rev-vdW-DF2 gives Al–Br bond scission on Al-terminated Al3Ta(110) (*Al(CH3CH(CH2)CH3)Br2 → *Al(CH3CH(CH2)CH3)Br + *Br) a Al-Br distance in the transition state (breaking bond) of 3.38 Å, a magnitude of the transition state's imaginary frequency (rigid slab) of 33 cm-1, a net Bader charge on the adsorbate in the transition state of -1.05 e and a zero-point correction to the forward barrier of 0.00 eV.